Computed values

Formula & Space group & System & Theory & Remark & Result \\
\hline
Si(001) with an overlayer of HfO₂ & - & Hf atom (bonded to 5 O at 1.98 to 2.08 Å; 2.7 Å into the amorphous HfO2 from the interface) in a stack & HSE & one small model of the interface & IAO partial charge on Hf in the ground state 1.59 e \\
Cl substituting for Si at the Σ11 (113)[1-10] symmetric tilt grain boundary in fluorite CoSi₂ & - & 1.07 solute atoms per nm² & GGA-PBEsol & not checked against measurements & most-stable-site segregation energy, bulk CoSi₂ same-site reference, negative when bound -0.91 eV \\
gas-phase dissociative ionization e⁻ + SiMe(OEt)3 → Si(OEt)3 + CH3⁺ + 2 e⁻ & - & - & r²SCAN-D4//ωB97X-D3(BJ) & not checked against measurements & thermochemical threshold Eth(0 K) 13.94 eV \\
diamond-cubic Ge & - & complex formed by substitutional As and substitutional Al (As_Ge–Al_Ge), at the measured lattice, charge 0, atom: Al with 3 Ge at 2.44 to 2.45 Å and 1 As at 2.48 Å, part of the defect & r²SCAN ΔSCF & such values missed their lab check, which had only other elements; one k-point can split like atoms by about 0.3 eV & Al 2p BE shift referenced to the aluminum-on-germanium defect with charge -1 0.62 eV; initial-state contribution to the Al 2p core-level shift relative to substitutional Al on the Ge site in charge state -1 0.59 eV; Al 2p XPS shift due to final-state effects (referenced to aluminum substituting for germanium in the -1 charge state) 0.03 eV \\
reaction Ru(acac)3(g) + SiCl4(g) + 25/2 H2(g) → RuSi(s) + 15/2 C2H4(g) + 4 HCl(g) + 6 H2O(g) & - & acac: acetylacetonate & ωB97M-V with measured sublimation enthalpies and rev-vdW-DF2's formation energy of the solid & this method missed its lab check & reaction enthalpy at 298 K 1.75 eV \\
dissociation of adsorbed CH₂C(O)CHC(CH₂)O into adsorbed CH₂C(O)CHC(CH)O and H on Mo(321) & - & - & optB88-vdW//rev-vdW-DF2 & not checked against measurements & ΔEr (each adsorbed species calculated separately) -0.66 eV \\
isolated neutral Xe–Cs atom pair & - & lowest electronic state found, spin-unrestricted & scalar-relativistic r²SCAN & - & ⟨S²⟩ at 2.4 Å 0.75; ⟨S²⟩ at 2.6 Å 0.75; ⟨S²⟩ at 2.8 Å 0.75; ⟨S²⟩ at 3 Å 0.75; ⟨S²⟩ at 3.25 Å 0.75; ⟨S²⟩ at 3.5 Å 0.75 \\
clean Cu(111) & - & reaction C2H3O2* → CH3* + CO2 at a full inhibitor layer of acetic acid (bound by AcOH → C2H3O2* + ½ H2; 6.7 per nm²), 1.48 nm² cell & r²SCAN+rVV10 & a surface atom is also pulled from its site & C-C distance at the transition state, for a bond that the reaction breaks 2.11 Å; shorter of the two scissile oxygen–copper bond distances at the transition state 2.01 Å; oxygen–copper distance in the transition state for the longer of the two such bonds broken in the reaction 2.03 Å; lower bound on the imaginary frequency along the reaction coordinate at the transition state 243 1/cm \\
TiN(111), with a full layer of O in the places of the next N, and H on one O in three & - & Hf atom (bonded to 4 O, and to O of the surface) of intact adsorbed Hf(OMe)4, coverage 1.08 per nm² & PBEsol ΔSCF on r²SCAN+rVV10 geometries & not checked against measurements; an idealized termination; the hole is probably overscreened in this small cell; less sure for a transition metal in a compound & core-level Hf 4f7/2 binding-energy shift (relative to Hf bonded to 4 O in gaseous Hf(OMe)4, after adding the adsorbate-free surface's work function) -1.03 eV \\
amorphous In-Ga oxide (In:Ga = 1:2) & - & O atom (bonded to 3 Ga; to 1 In and 2 Ga without the defect; 2.05 Å from the defect) at interstitial H (charge -1; as a hydroxyl; nearest metals In at 2.6 Å, In at 2.7 Å, Ga at 2.9 Å, Ga at 3.0 Å and Ga at 3.2 Å) & r²SCAN & not checked against measurements; a learned potential made the glass; metals trap two of the electrons, and in HSE06 such forms are almost never as stable as charge +1; includes a lasting rearrangement of the glass; without the cell's charged background, about 0.2 eV higher per unit of positive charge; with the core hole its sign may differ & O 1s binding energy shift without final-state effects, relative to the O average in the defect-free film -0.68 eV; initial-state O 1s core-level shift (CLS) from the same atom's binding energy in the pristine structure -0.29 eV \\
a-In–Ga–Zn–O with cation ratio In:Ga:Zn = 2:1:1 & - & O atom (bonded to 2 In, 1 Ga and 1 Zn at 1.85 to 2.33 Å), defect-free, quenched sample 5 & r²SCAN & such values missed their lab check; a learned potential made the glass & ¹⁷O quadrupole coupling C_Q (eQV_zz/h) -1.76 MHz; ηQ 0.60 \\
surface reaction OSiO* → SiO* + O* on the Ni-terminated δ-Ni₂Si(100) surface (axes b < a < c) & - & - & r²SCAN+rVV10//rev-vdW-DF2 & not checked against measurements & ΔEr (each adsorbed species calculated separately) 0.37 eV \\
c-Si (Fd-3m) at a substitutional As doping level of 3.9×10²⁰ cm⁻³ (atomic fraction 0.781%) & - & periodic array of neutral dopants, at the undoped r2SCAN lattice, no spin-orbit coupling & HSE06 on r²SCAN geometries & not checked against measurements & number of free electrons per dopant atom 1; calculated intrinsic band gap of the host material 1.143 eV \\
elementary step Mo(C₆H₆)* → Mo* + C₆H₆* on the Si-terminated (112) surface of the tetragonal polymorph of MoSi₂ & - & - & RPBE//rev-vdW-DF2 & only an estimate, as no saddle converged & activation energy from the adsorbed reactant 1.72 eV \\
reaction Ta((CH3)3CN)(N(CH3)2)3* + H* → Ta((CH3)3CN)(N(CH3)2)2* + HN(CH3)2* on Si-terminated TaSi2(10-12) & - & - & harmonic transition-state theory on r²SCAN+rVV10//rev-vdW-DF2 & the same calculation in rev-vdW-DF2 missed its lab check on barriers; the saddle is only one stage's, and another may be higher; DFT didn't follow the whole path & log10(kf/s⁻¹) at 200 °C, per site at unit coverages -1.6; log10(kf/s⁻¹) at 300 °C, per site at unit coverages 1.1; log10(kf/s⁻¹) at 400 °C, per site at unit coverages 3.0; log10 of the reverse reaction rate per site in s⁻¹ at unit coverages and 300 °C -9.1 \\
self-trapped holes (a peroxide at charge +2) in amorphous In-Ga-Zn oxide (In:Ga:Zn = 5:1:6) & - & on atoms within a few Å of an O site at the top of the valence band, originally bonded to Zn at 1.96 Å, Zn at 1.98 Å, Zn at 2.00 Å, In at 2.15 Å & r²SCAN & a learned potential made the glass; not checked against measurements, and a related check on crystals missed; a single hole may be bound too weakly; one site in one model; includes a lasting rearrangement of the glass; a lower form of another sort isn't counted & charge-state transition level (+1/+2) under the CBM 0.87 eV; charge-state transition level (+1/+2) referenced to the VBM 0.25 eV \\
ZrSi₂ & Cmcm, no. 63 & Si vacancy (V_Si) & r²SCAN & not checked against measurements & migration volume ΔVm (∥ a) 3.5 Å^3; Vineyard attempt frequency along a 34 THz; magnitude of the imaginary frequency at the saddle point for migration along a 4.3 THz \\
β-Ga₂O₃ & C2/m, no. 12 & As substituting for O (As_O), charge 0, spin 1/2, on the O site with 3 Ga at a mean 1.91 Å, about Cs symmetry, nucleus: O with 3 Ga at 1.84 to 1.96 Å, 3.2 Å from the atom with the most spin, mean of 2 alike & PBEsol on HSE06 geometries & this charge is never the stable one & ¹⁷O isotropic hyperfine coupling constant -20.3 MHz; anisotropic ¹⁷O hyperfine coupling constant b (A∥ = a + 2b) -4.44 MHz; nuclear quadrupole coupling constant of ¹⁷O 6.60 MHz; integrated spin magnetization in the atom's Voronoi volume 0.033 electrons \\
aqueous Ge(GeH₃)₃–H + F⁻ reaction (Ge–H scission, cluster model of germanium) & - & 3 further explicit waters, etchant at 1 mol/L, direct path with no adduct & PBE0-D3(BJ)/SMD//B3LYP-D4 & this method missed its lab check; ωB97M-V's barriers for Ge and SiGe are far above those from measured etch rates & activation free energy at 25 °C (largest rise from the reactants or any earlier minimum) 169.3 kJ/mol; common logarithm of the transition-state theory (TST) rate per bond per second in 1 molar etchant at 25 °C -16.9 \\
one W atom on suspended graphene with a V2 defect whose 4 dangling-bond atoms are exchanged alternately for N and O & - & - & r²SCAN+rVV10 & not checked against measurements; assumes that the spin changes freely; leaving the opening costs more; a lower state that displaces an atom of the sheet isn't counted & barrier to cross the sheet from its most stable binding site 2.69 eV \\
amorphous solid CuAl & - & melt-quenched & GGA-PBEsol & a learned potential made the glass & Al–Al distance of closest approach 2.55 Å; shortest Al–Cu distance 2.35 Å; Cu–Cu distance of closest approach 2.32 Å \\
a-In–Ga–Zn–O with cation ratio In:Ga:Zn = 4:2:3 & - & O atom (bonded to 2 In and 1 Ga at 1.83 to 2.14 Å), defect-free, quenched sample 4 & r²SCAN with semicore states & such values missed their lab check; a learned potential made the glass & ¹⁷O quadrupole coupling C_Q (eQV_zz/h) 4.89 MHz \\
H₃PO₄-assisted hydrolysis of the Si–N bond in the silicon nitride cluster model Si(OH)₃-NHSiH₃ in aqueous solution & - & 3 further explicit waters, etchant at 1 mol/L, associative path & ωB97M-V/C-PCM//B3LYP-D4 & this method missed its lab check; ωB97M-V's Si-N barriers are far below those from measured etch rates & activation free energy at 25 °C (largest rise from the reactants or any earlier minimum) 44.1 kJ/mol; common logarithm of the transition-state theory (TST) rate per bond per second in 1 molar etchant at 25 °C 5.1 \\
gas-phase dissociation Ti(OtBu)⁻ → Ti + OtBu⁻ & - & - & ωB97M-V//ωB97X-D3(BJ) & not checked against measurements; a ground state's spin is unsure & D(0 K) 2.94 eV \\
W on Ta's site in amorphous Cu50Ta50 & - & mean over sites & PBEsol on r²SCAN geometries & the same calculation in r2SCAN missed its lab check; a learned potential made the glass; some hops don't start from their lowest state; only 2 sites gave a value; sites were chosen for an easy hop of the host's atom & difference in vacancy-mediated diffusion activation energy from Ta self-diffusion, taken as barrier difference less vacancy binding energy 0.70 eV \\
a-In–Ga–Zn–O with cation ratio In:Ga:Zn = 1:3:6 & - & Zn atom (bonded to 4 O at 1.91 to 2.11 Å), defect-free, quenched sample 2 & LAK on r²SCAN geometries & such values missed their lab check; a learned potential made the glass; the sign means little, as η is near 1 & nuclear quadrupole coupling constant C_Q of ⁶⁷Zn 18.8 MHz \\
the gas-phase reaction Si(nPr)(NMe2)3 → SiH(NMe2)3 + propene & - & - & ωB97M(2)//PBE0-D3(BJ) & not checked against measurements & ΔrH(298 K) 118.3 kJ/mol \\
gas-phase dissociative electron attachment e⁻ + GeH2(NCMe) → GeH(NCMe)⁻ (as loosely held pieces) + H & - & NCMe: acetonitrile & PBE0-D3(BJ)//ωB97X-D3(BJ) & not checked against measurements & thermochemical threshold Eth(0 K) 1.87 eV \\
clean α-Al₂O₃(0001) slab & - & I atom (in I3Ti; bonded to Ti, and to Al of the surface; one of 3 alike) of reacted TiI4 (split into I3Ti (on Al and O) and I (on Al)), coverage 0.73 per nm² & r²SCAN ΔSCF on r²SCAN+rVV10 geometries & not checked against measurements; other products may be lower & initial-state part of the I 3d5/2 shift (relative to I bonded to Ti in gaseous titanium tetraiodide) -0.16 eV \\
Si₀.₅Ge₀.₅(100)-(2×1), with one F on each dimer atom & - & etch step F2(g) → F (on a further Si and a further Ge) + F (on its neighbour Ge), with the surface's Si-Ge parted (the first reaction of F2 near the Ge-Ge back bond of (*Ge)2(*SiF)GeF), 1.22 nm² cell & HSE06-D3(BJ)//r²SCAN+rVV10 & r2SCAN+rVV10 missed its lab check on barriers; another bond may react more easily; one random arrangement of the alloy & E(TS) − E(adsorbed state) 0.13 eV; ΔETS (relative to the separated reactants) 0.09 eV; activation barrier in the reverse direction 4.78 eV; overall barrier (largest rise from any state to a later one) 0.13 eV \\
Cl⁺ fragment ion production via e⁻ + NbOCl₂ → NbOCl + Cl⁺ + 2e⁻ in the gas phase & - & - & PBE0-D3(BJ)//ωB97X-D3(BJ) & not checked against measurements & thermochemical threshold Eth(0 K) 17.75 eV \\
adsorbed Ti(CH₃)I₃ + adsorbed H → adsorbed TiI₃ + adsorbed CH₄ on Al-terminated Al₃Ti(110) & - & - & rev-vdW-DF2 & this method missed its lab check; a lower path, on which other bonds change too, may exist & barrier height from the separately adsorbed reactants 1.14 eV \\